DFT results

monoclinic (P21/c) Hf0.5Zr0.5O2 with Ga on 3.12% of the cation sites, Sc on 3.12% of the cation sites and compensating vacancies on 1.56% of the O sites, stress-free, one quasi-random Hf15Zr15GaScO63 cell
functional: GGA-PBEsol
remark: not checked against measurements
min(a_pc, b_pc, c_pc): 5.116 Å
b_pc (a_pc ≤ b_pc ≤ c_pc): 5.179 Å
pseudocubic long-axis length: 5.274 Å

surface reaction Al(CH₃)₂(ads) + RuCl₂(CO)₃(ads) → Al(CH₃)₂Cl(ads) + RuCl(CO)₃(ads) on Al-terminated RuAl(100)
functional: harmonic transition-state theory on RPBE//rev-vdW-DF2
remark: close to its periodic image, so may depend on the cell's size; no saddle, as the path falls straight to the products
log10 of the forward rate constant in s⁻¹ at 200 °C, per site at unit coverages: 11.1
log10 of the forward rate constant in s⁻¹ at 300 °C, per site at unit coverages: 11.3
log10 of the forward rate constant in s⁻¹ at 400 °C, per site at unit coverages: 11.4
log10 of the reverse rate constant in s⁻¹ at 300 °C, per site at unit coverages: 4.8

amorphous Si3N4 with 4.3 NH2 and 4.3 NH per nm², aniline adsorbed, 1.16 nm² cell
functional: rev-vdW-DF2//r²SCAN+rVV10
remark: not checked against measurements; one patch of a glass that a learned potential made; the reference surface relaxed to a lower form; the slab has a lower form
energy of molecular adsorption, with negative values meaning bound: -0.82 eV

clean alpha-Al₂O₃ (0001), ordered monolayer of the carboxylic acid C12H24O2 (R-COOH → RCOO* + H*, R = undecyl, H* on a surface anion), 3.41 molecules per nm², 2 per cell
functional: rev-vdW-DF2
remark: this kind of calculation missed its lab check
molecular layer thickness, taken as the vertical distance from the uncoated surface's top atom to the layer's top atom, H not counted: 11.5 Å

gaseous ZnH(iPr)⁺, doublet, cation of: hydrido(isopropyl)zinc
functional: ωB97X-D3(BJ)
distance between the central Zn atom and a coordinating H atom: 1.523 Å
distance between the central Zn atom and a coordinating C atom: 2.148 Å
C–Zn–H valence angle: 179 °

α-cristobalite SiO₂(101) functionalized with 4.9 NH₂ groups per square nanometer, reaction N-H* + SiCl4 → N-SiCl3* + HCl (first ligand exchange), 1.63 nm² cell
functional: transition-state theory on HSE06-D3(BJ)//r²SCAN+rVV10
remark: r2SCAN+rVV10 missed its lab check on barriers; the surface is metastable, as it has a lower form
log10(k/s⁻¹) from the adsorbed state at 300 °C: 10.7
log10(k/s⁻¹) from the adsorbed state at 400 °C: 11.0

scission of the bond to F in gaseous (CF₃)₂C=CH₂ yielding CF₃C(CF₂)CH₂, parent molecule: hexafluoroisobutene
functional: r²SCAN-D4//ωB97X-D3(BJ)
remark: not checked against measurements
dissociation energy at 0 K: 4.61 eV

gaseous tBuI⁺, doublet, cation of: tert-butyl iodide
functional: ωB97X-D3(BJ)
spin population (Hirshfeld) on the C atom with no C–H bond: 0.00
Hirshfeld spin population on the I atom: 0.96

gas-phase dissociative ionization e⁻ + AsH(iPr) → AsH⁺ + iPr + 2 e⁻
functional: B2GP-PLYP-D3(BJ)//ωB97X-D3(BJ)
remark: not checked against measurements
thermodynamic threshold energy at 0 K: 11.75 eV

LaLuO₃ with the perovskite structure, (001) film at -2% biaxial strain, space group P21/m
functional: r²SCAN+rVV10
remark: not checked against measurements
CN_eff(Lu): 6
largest Lu displacement magnitude u_max from ideal positions: 0.00 Å
largest O displacement magnitude u_max from ideal positions: 0.74 Å

dititanium nitride in P4₂/mnm, Si_{Ti} defect
functional: PBEsol on r²SCAN geometries
remark: not checked against measurements
Si impurity formation energy, referenced to bulk Si and bulk Ti: 3.01 eV

C in Fd-3m, H on C's site, charge +1, H relaxed off the site, no free-carrier scattering
functional: PBEsol (partly with r²SCAN force constants) + T-matrix and Boltzmann transport
remark: the same calculation in r2SCAN missed its lab check on dopants that give free carriers; from a small supercell, whose images affect the defect strongly
lattice heat conductivity for 1 × 10¹⁷ defects per cubic centimetre at 300 K: 2300 W/(m K)
κ_ph (T = 300 K, n_def = 1 × 10¹⁸ cm⁻³): 2190 W/(m K)
k_L (300 K, defect conc. 1e19 cm⁻³): 1590 W/(m K)
κ_latt(300 K) at a defect concentration of 1×10²⁰ cm⁻³: 679 W/(m K)
lattice thermal conductivity at 300 K for a defect concentration of 1 × 10²¹ cm⁻³: 237 W/(m K)

(Mg, Si)-codoped w-AlN with Mg on 16.7% and Si on 16.7% of cation sites, stress-free, one quasi-random Al32Mg8Si8N48 cell
functional: DFT-LDA
static k value perpendicular to the c-axis at fixed strain: 8.41
static dielectric tensor component ε_33 at fixed strain: 9.78

Zn-substituted h-BN monolayer with an adjacent V_N, Zn on the B sublattice, free-standing
functional: rev-vdW-DF2
remark: such values missed their lab check
(0/1-) charge transition level above the VBM: 3.98 eV
absolute (0/-1) transition level (vacuum level = 0): -1.99 eV

tellurium atom replacing sulfur in a free-standing 1T-ZrS₂ monolayer
functional: r²SCAN+rVV10
equilibrium charge state at midgap: 0.00 e

Si(111):Cl with one Cl per top Si, etch step Cl(g) → Cl (on the site's own Si), with the surface's Si-Si and Si-Si (the named bond) parted (the first reaction of Cl• near the Si-Si back bond of (*Si)2SiCl2; once the site has reacted with 1 Cl2), 1.15 nm² cell
functional: HSE06-D3(BJ)//r²SCAN+rVV10
remark: this method missed its lab check on barriers; an adsorbed atom starts beneath the surface; another bond may react more easily; includes the strain of a crowded layer; semilocal DFT tends to lower or remove radicals' barriers
intrinsic activation energy (relative to the adsorbed reactant): 0.45 eV

InGaZnO₄ in a low-density amorphous state at 5.24 g/cm³, In atom (bonded to 4 O; 3.97 Å from the defect) at an O vacancy holding one H (charge +1; as H on metal; the missing O was bonded to 2 Ga and 1 Zn; nearest metals Ga at 1.8 Å, Ga at 2.1 Å, Zn at 2.7 Å, In at 3.6 Å and In at 3.9 Å)
functional: r²SCAN
remark: such values missed their lab check, which had only other elements; a learned potential made the glass
¹¹⁵In C_Q: 282 MHz
asymmetry parameter of the nuclear quadrupole interaction: 0.51

fourth transition state in the aqueous cleavage of the Si-O bond of Si-OH at a corner of the cage Si4O6, whose other corners bear H (a cluster model of SiO2) by F⁻, 3 further explicit waters, etchant at 1 mol/L, associative path; at this point: Si-O breaks
functional: ωB97M-V/SMD//B3LYP-D4
Wiberg bond order between the central Si and the leaving O: 0.10
IAO charge on the central Si atom: 1.88 e
leaving O atom charge (IAO): -0.79 e

elementary step CH₂NH* + * → CH₂N* + H* on tetragonal WSi₂(112) with Si termination
functional: rev-vdW-DF2
remark: this method missed its lab check
energy barrier for the surface reaction from the adsorbed initial state: 1.19 eV
transition-state energy relative to the gas-phase reactant: -0.65 eV

aqueous conversion of [Co(C4H5O6)(H2O)4]⁺ (octahedral, quartet, ligand bound by 1 alcohol OH and 1 carboxyl O, protonated at alcohol O, carboxyl O and coordinated alcohol O) to [Co(C4H5O6)(H2O)5]⁺ (octahedral, quartet, ligand bound by 1 carboxyl O, protonated at alcohol O ×2 and carboxyl O), balanced by liquid water; ligand, in any protonation state: L-tartrate
functional: LC-ωPBE-D3(BJ)/SMD//B3LYP-D4 with no outer waters
remark: not checked against measurements
standard Gibbs energy difference (products − reactants) at 25 °C: 14.3 kJ/mol

H_i in a-Ga-Zn-O (Ga:Zn = 1:2), mean over sites
functional: HISS + transition-state theory with r²SCAN prefactors
remark: a learned potential made the glass; not checked against measurements; in r2SCAN it would probably ionise first at some sites
log₁₀ Γ (Γ in s⁻¹), minimum-barrier H hop between metal sites, charge -1, T = 100 °C: 1.8
log₁₀ Γ (Γ in s⁻¹), minimum-barrier H hop between metal sites, charge -1, T = 250 °C: 5.1
log₁₀ Γ (Γ in s⁻¹), minimum-barrier H hop between metal sites, charge -1, T = 400 °C: 6.9

rutile TiO2 with 1 Si for Ti in 8 formula units, (110) film clamped to the lattice of RuO2, space group P1, the ideal rutile cell's axes a ≤ b
functional: DFT-LDA
remark: the same calculation in r2SCAN+rVV10 missed its lab check; for one orientation of the dopants; the cell is polar, so this may be a frozen ferroelectric's response; r2SCAN+rVV10 missed a lab check of how strain shifts anatase's soft mode; undoped rutile TiO2 comes out much too soft
soft TO mode frequency for E ∥ a: 65 cm-1
b-axis soft-mode frequency: 22 cm-1
frequency of the c-polarised soft phonon: 22 cm-1
ratio of the soft-mode dielectric strength to the ionic permittivity along a: 0.18
soft-mode fraction of the ionic dielectric tensor component ε_ion,bb: 0.29
Δε_soft/ε_ion along c: 0.10

cubic perovskite BaNbO3 in Pm-3m, r2SCAN structure
functional: LAK + Boltzmann transport with a constant mean free path
remark: the same calculation in r2SCAN missed its lab check
ordinary low-field Hall coefficient R_H at 295 K (negative for electrons): -3.23 ×10⁻¹⁰ m³/C

gaseous Ta(NEtMe)3⁻, doublet, anion of: tris(ethylmethylamido)tantalum
functional: B2GP-PLYP-D3(BJ)//ωB97X-D3(BJ)
remark: spin-contaminated; an electronic state is unsure; the ion is at best metastable
electronic energy of the quartet relative to the doublet: 0.28 eV